First-principles data

Q: What does dielectric-dependent range-separated hybrid r²SCAN give for S_N in free-standing monolayer h-BN?
A: The preferred charge state when the Fermi level lies at the middle of the band gap is 1 e, the maximum stable charge state is 1 e and the lowest stable charge state is -1 e.